{"compound": "InGaAl2N3Sb", "space_group": "Pm", "system": "on the lattice of InGaAl2N3As", "method": "r²SCAN", "DOS within ~0.2 eV of EF [states/eV per atom]": 0.188}
{"compound": "WC-type niobium mononitride", "system": "+1.2% shear strain between [11-20] and [0001]", "method": "optB88-vdW", "DOS within ~0.2 eV of EF [states/eV per atom]": 0.128, "strain-induced change in total energy [meV atom⁻¹]": 1.035, "shear stress [GPa]": 2.488}
{"compound": "YNi3Cu2", "space_group": "P6/mmm", "method": "GGA-PBEsol", "DOS within ~0.2 eV of EF [states/eV per atom]": 0.685, "Voigt–Reuss–Hill shear modulus [GPa]": 70.83, "E_VRH [GPa]": 184.5, "single-crystal elastic constant C11 [GPa]": 241.5, "single-crystal elastic constant C12 [GPa]": 111.9, "single-crystal elastic constant C13 [GPa]": 100.5}
{"compound": "PdZn3N", "space_group": "Pm-3m", "system": "on the lattice of PdCu3N", "method": "GGA-PBEsol", "DOS within ~0.2 eV of EF [states/eV per atom]": 0.334, "intraband plasma frequency ωp (isotropic average) [eV]": 5.570, "direction-averaged ρλ [10⁻¹⁶ Ω m²]": 10.02}
{"compound": "tetragonal Ir5Co3", "space_group": "P4/mmm, No. 123", "method": "HISS", "remark": "doubtful: the cell isn't fully relaxed", "DOS within ~0.2 eV of EF [states/eV per atom]": 0.478, "spin polarization around the Fermi energy [%]": -27.58, "maximum local spin moment [μB]": 2.505}
{"compound": "rhombohedral vanadium diboride (VB2)", "space_group": "R-3m, No. 166", "system": "+1.6% uniaxial strain along [0001]", "method": "rSCAN", "DOS within ~0.2 eV of EF [states/eV per atom]": 0.193}
{"compound": "tetragonal ZrNb2CN2", "space_group": "I4/mmm, No. 139", "method": "r2SCAN+D3(BJ)+SOC", "DOS within ~0.2 eV of EF [states/eV per atom]": 0.377}
{"compound": "tetragonal ZrAu", "space_group": "P4/mmm, No. 123", "system": "on the lattice of TiAu", "method": "GGA-PBEsol", "DOS within ~0.2 eV of EF [states/eV per atom]": 0.717, "average vF [10⁵ m/s]": 6.914, "intraband plasma frequency ωp (isotropic average) [eV]": 8.045, "ab-plane unscreened plasma frequency [eV]": 8.429, "unscreened plasma frequency along c [eV]": 7.216, "direction-averaged ρλ [10⁻¹⁶ Ω m²]": 5.870}
{"compound": "tetragonal AgMgSn", "space_group": "I4mm, No. 107", "system": "on the lattice of AgInSn", "method": "HSE06", "DOS within ~0.2 eV of EF [states/eV per atom]": 0.378}
{"compound": "tetragonal AgCuIn", "space_group": "I4mm, No. 107", "method": "TM", "DOS within ~0.2 eV of EF [states/eV per atom]": 0.240, "average vF [10⁵ m/s]": 12.12}
{"compound": "trigonal TaPt2SSe5", "space_group": "P3m1, No. 156", "system": "-0.8% biaxial strain in the (0001) plane", "method": "SCAN", "DOS within ~0.2 eV of EF [states/eV per atom]": 0.228}
{"compound": "Ti3Fe", "space_group": "Immm", "method": "HSE06", "DOS within ~0.2 eV of EF [states/eV per atom]": 0.704, "average vF [10⁵ m/s]": 2.771}
{"compound": "trigonal HfZrSnTe6", "space_group": "P3m1, No. 156", "method": "HSE06", "DOS within ~0.2 eV of EF [states/eV per atom]": 0.129}
{"compound": "cubic LaSc3S4", "space_group": "Pm-3m, No. 221", "system": "+1.5% biaxial strain in the (001) plane, other dimensions held", "method": "SCAN+rVV10", "DOS within ~0.2 eV of EF [states/eV per atom]": 0.580, "strain-induced change in total energy [meV atom⁻¹]": 4.751, "average in-plane stress (tensile positive) [GPa]": 3.508}
{"compound": "hexagonal BaPdIn", "space_group": "P-6m2, No. 187", "method": "LDA", "DOS within ~0.2 eV of EF [states/eV per atom]": 0.734, "average vF [10⁵ m/s]": 4.808, "single-crystal elastic constant C11 [GPa]": 78.55, "single-crystal elastic constant C12 [GPa]": 81.42, "single-crystal elastic constant C13 [GPa]": 34.56, "single-crystal elastic constant C33 [GPa]": 46.62}
{"compound": "trigonal Pb2GeSn", "space_group": "P3m1, No. 156", "system": "-2.4% biaxial strain in the (0001) plane", "method": "r²SCAN", "DOS within ~0.2 eV of EF [states/eV per atom]": 0.149, "strain-induced change in total energy [meV atom⁻¹]": 10.25, "average in-plane stress (tensile positive) [GPa]": -2.081}
{"compound": "hexagonal Ti6InGa", "space_group": "P-6m2, No. 187", "system": "on the lattice of Ti6InBi", "method": "r²SCAN", "DOS within ~0.2 eV of EF [states/eV per atom]": 0.861}
{"compound": "tetragonal TiGa2Al", "space_group": "I-4m2, No. 119", "system": "on the lattice of ZrGa2Al", "method": "SCAN", "DOS within ~0.2 eV of EF [states/eV per atom]": 0.372, "average vF [10⁵ m/s]": 5.679}
{"compound": "trigonal In2Ga2Sb3As", "space_group": "P3m1, No. 156", "system": "-1.5% biaxial strain in the (0001) plane", "method": "r²SCAN", "DOS within ~0.2 eV of EF [states/eV per atom]": 0.059, "strain-induced change in total energy [meV atom⁻¹]": 4.641, "average in-plane stress (tensile positive) [GPa]": -1.674}
{"compound": "rhombohedral Ta5Si", "space_group": "R-3m, No. 166", "method": "TM", "remark": "doubtful: the cells may differ in a second way, such as a distortion that only some of them made, so their differences needn't come from the stated change", "DOS within ~0.2 eV of EF [states/eV per atom]": 0.782}
{"compound": "orthorhombic HgSnSe", "space_group": "Cmme, No. 67", "system": "+2% biaxial strain in the (001) plane", "method": "SCAN+rVV10", "DOS within ~0.2 eV of EF [states/eV per atom]": 0.106, "average in-plane stress (tensile positive) [GPa]": 1.825}
{"compound": "tetragonal PdPb2", "space_group": "I4/mcm, No. 140", "method": "GGA-PBEsol", "DOS within ~0.2 eV of EF [states/eV per atom]": 0.484}
{"compound": "InAuNiSn", "space_group": "P3m1", "method": "r²SCAN", "DOS within ~0.2 eV of EF [states/eV per atom]": 0.482, "average vF [10⁵ m/s]": 7.925, "intraband plasma frequency ωp (isotropic average) [eV]": 7.026, "ab-plane unscreened plasma frequency [eV]": 7.805, "unscreened plasma frequency along c [eV]": 5.127, "direction-averaged ρλ [10⁻¹⁶ Ω m²]": 9.261}
{"compound": "LaZn2Al2", "space_group": "P4/mmm", "method": "optPBE-vdW", "DOS within ~0.2 eV of EF [states/eV per atom]": 0.296}